compound & symmetry & system & method & remark & result \\
\hline
(100)-oriented spinel CoRh₂S₄ surface & - & 2 S termination above 2 Rh and, on the other side, Co termination above 2 S & r²SCAN & - & mean specific surface energy 0.98 J/m²; mean surface stress (f_xx + f_yy)/2 (tension positive) -0.6 N/m \\
Sr₄MnTiO₈ & Cmmm, orthorhombic & neutral Sr vacancy (V_Sr), Sr-rich chemical potentials, position 4i, (x, y, z) = (0, 0.35, 0) & r2SCAN+U & - & defect formation energy 9.26 eV \\
(100)-oriented CsTi₂Cl₇ surface & P2₁/m, monoclinic & Cs termination above Cl, from the bulk band edges & r2SCAN+U+rVV10 & - & ionization potential (IP) 5.56 eV \\
bismuth telluroiodide (BiTeI) & P2₁/m, monoclinic & F substitutional on Te (F_Te), Δμ from equilibrium with the host's decomposition products & r2SCAN+rVV10 with HSE06 band edges & further charges may be stable & defect formation energy ΔH_D,q (q = +1, E_F = E_V) 0.10 eV; defect formation energy ΔH_D,q (q = -1, E_F = E_V) 2.40 eV \\
3R beta-CuSCN & R3m & interstitial Cu & r2SCAN with HSE06 band edges & - & (-2/-3) defect level above the top of the valence band 3.18 eV; (-2/-3) defect level below the bottom of the conduction band 0.24 eV \\
Te₀.₇₅Se₀.₂₅O₃ & R3̄c, rhombohedral & chemically disordered alloy & r²SCAN & - & formation energy from the elements -0.73 eV per atom \\
BiSiTe3 & R-3 & (0001) surface, ending in 3 Te over Si, from the bulk band edges & r2SCAN+rVV10 & - & ionization potential (IP) 5.03 eV \\
Fr₂ZrW₃O₁₂ & C2, monoclinic & O vacancy (V_O), crystallographic site 4c, frac. coords. [0.13, 0.69, 0.69] & r2SCAN with HSE06 band edges & further charges may be stable & (+2/+1) defect level above the top of the valence band 3.51 eV; (+2/+1) defect level below the bottom of the conduction band 0.87 eV \\
carbon (C) & Fd3̄m, cubic & substitutional Bi impurity (Bi_C) & HSE & - & ZPL (h⁺ capture at q = 0) 4.58 eV; reorganization energy for hole capture by the q = 0 defect 0.32 eV; average phonon energy ⟨ħω⟩ for hole trapping at a defect of charge 0 133 meV; lower bound on the Huang–Rhys factor S for hole capture in charge state 0 2.4; ΔE_b (classical, nonradiative hole capture, q = 0) 14.35 eV; PL peak position for radiative hole capture by the 0 charge state 4.27 eV \\
(110)-oriented Ba₃InSe₄Cl surface & I4/mcm, tetragonal & half a plane of Ba₂Cl₂ termination above 2 Se, from the bulk band edges & HSE & - & conduction band minimum below the vacuum level 2.42 eV \\
(100)-oriented Ir₄Ge₅ surface & P4̄c2, tetragonal & Ge termination above Ge and Ge and, on the other side, Ge termination above Ge and 4 Ir & r²SCAN & - & mean specific surface energy 1.93 J/m²; mean surface stress (f_xx + f_yy)/2 (tension positive) 1.6 N/m \\
(201̄)-oriented ordered AgInTe₁.₅S₀.₅ surface & C2, monoclinic & Ag termination above S, from the bulk band edges & r2SCAN+rVV10 & - & conduction band minimum below the vacuum level 4.83 eV \\
cadmium silicon phosphide chalcopyrite & - & P-on-Cd antisite defect (P_Cd) & HSE & - & (0/-1) defect level above the top of the valence band 1.37 eV; (0/-1) defect level below the bottom of the conduction band 0.64 eV \\
cubic Hf3N4 & I-43d & Al on Hf's site & DD-RSH-CAM & - & (+1/-1) defect level above the top of the valence band 0.12 eV; (+1/-1) defect level below the bottom of the conduction band 1.75 eV \\
(0001)-oriented β-yttrium trialuminide surface & - & Y termination above 3 Al & r²SCAN & - & E_surf 1.34 J/m² \\
Ca₃Ga₂N₄ & C2/c, monoclinic & Ga-on-N antisite defect (Ga_N), frac. coords [0.12, 0.33, 0.02], Wyckoff symbol 8f & r2SCAN with HSE06 band edges & further charges may be stable & (+4/+2) defect level above the top of the valence band 0.66 eV; (+4/+2) defect level below the bottom of the conduction band 2.52 eV; (+2/+1) defect level above the top of the valence band 0.84 eV; (+2/+1) defect level below the bottom of the conduction band 2.33 eV; (+1/0) defect level above the top of the valence band 1.25 eV; (+1/0) defect level below the bottom of the conduction band 1.93 eV \\